Computed values

At the DFT-PBEsol level, wurtzite-type GaN substituted with calcium on 6.25% of the cation sites and compensating nitrogen vacancies on 2.08% of the nitrogen sites (zero external stress, single Ga45Ca3N47 SQS cell, lowest-lying free (unconstrained) switching path found, 48-f.u. cell) (remark: not checked against measurements) shows a switching barrier Eb of 96.9 meV per formula unit.
At the r2SCAN on r2SCAN+rVV10 geometries level, a surface Si atom (bonded to 3 Si, and to Ge of the adsorbate; 0.4 Å below the adsorbate-free surface's top heavy atom) beside reacted GeCl4 (split into Cl2Ge (on Si) and 2 × Cl (on Si)) on clean (100) surface of silicon with p(2×2) ordering of buckled dimers (at a coverage of 0.85/nm²) (remark: other products may be lower) shows a ground-state q_Bader(Si) of -0.05 e and a Bader atomic charge q(Si) in the core-hole final state, hole charge counted of -1.30 e.